Computed values

1. intermetallic Ti2Ir2In (space group P4/mbm), neutral vacancy on the Ti sublattice, 30-atom supercell: hybrid DFT (HSE06) density of states within about 0.4 eV of the Fermi level 0.523 states/eV per atom
2. intermetallic WRh2Cu (100) surface (space group I4/mmm), d_slab = 5.8 Å: DFT (r2SCAN) density of states within about 0.2 eV of the Fermi level 1.028 states/eV per atom
3. LaAgOSe (100) surface (space group P4/nmm), d_slab = 10.2 Å: HISS computed band gap 1.9 eV
4. Mg3Y3PtPd2 (space group P-62m), (10-10) surface, 6.3 Å film: MS-PBEl computed band gap 0.0 eV
5. intermetallic Co2Pd2Ni5, (100) thin film, ca. 10 Å thick, in the ordered crystal's own setting: DFT-PBEsol net magnetic moment 0.9 μB per atom
6. InGa2Al3P6 (indium gallium aluminum phosphide) (space group C2), (100) facet, d_slab = 17.6 Å: DFT (LDA) (remark: doubtful: it includes the strain energy of another functional's geometry) surface energy 1.0 J/m²
7. MnBiS2Cl (space group Pnma): hybrid DFT (HSE06) (remark: not the ground state) computed widest gap near the Fermi level 2.340 eV, computed gap between filled and empty levels 2.340 eV, largest spin moment on one atom 4.543 μB
8. PbSe2 (space group I4/mcm), S substituting for Se, 1 in 16: hybrid DFT (HSE06) computed widest gap near the Fermi level 0.272 eV, computed gap between filled and empty levels 0.272 eV